Computed values

With r2SCAN, we obtain for Ta4CuAg3Al4 (P2/m) an average distance from Cu to its 6 nearest neighbors of 2.507 Å and an average distance from Ag to its 6 nearest neighbors of 2.568 Å. With r2SCAN, we obtain for ZrCu2Ni2Ga (Imm2) an average distance from Cu to its 6 nearest neighbors of 2.397 Å. Calculations on SrCu3Ag2 (Imm2) with r2SCAN yield an average distance from Cu to its 6 nearest neighbors of 2.657 Å. Calculations on Au₃CuSb₈ (C2/m) with r2SCAN yield an average distance from Cu to its 6 nearest neighbors of 2.677 Å and an average distance from Au to its 6 nearest neighbors of 2.783 Å. With r2SCAN, we obtain for Ag₂CuSbTe₄ (Cmmm) an average distance from Cu to its 6 nearest neighbors of 2.799 Å. Calculations on Al₄PdCu₃Zr₄ (P2/m) with r2SCAN yield an average distance from Cu to its 6 nearest neighbors of 2.588 Å and an average distance from Pd to its 6 nearest neighbors of 2.600 Å. With r2SCAN, we obtain for Cu3AuSb8 (C2/m) an average distance from Cu to its 6 nearest neighbors of 2.660 Å and an average distance from Au to its 6 nearest neighbors of 2.769 Å.